Computed values

According to GGA-PBE, CaHf2O5 (Cmcm, no. 63) has a volume of 14.8 Å³ per atom. According to r²SCAN+rVV10, Mg5SeS4 (R-3m, no. 166) has a formation energy of -1.65 eV per atom.